Simulation summary

Calculations on NbVO4 (Cmmm, #65) (using the CrNbO4 cell parameters) with PBEsol yield a near-Fermi-level density of states (DOS, window half-width ≈ 0.2 eV) of 0.674 states/eV per atom, a spin polarization near E_F of 86.59 % and a maximum site-projected spin moment of 1.550 Bohr magnetons.

With PBE, we obtain for NiFeMn (I4mm, #107) (remark: not the ground state) a near-Fermi-level density of states (DOS, window half-width ≈ 0.2 eV) of 1.383 states/eV per atom, an average v_F of 2.267 10⁵ m/s, a spin polarization near E_F of 46.99 % and a maximum site-projected spin moment of 2.234 Bohr magnetons.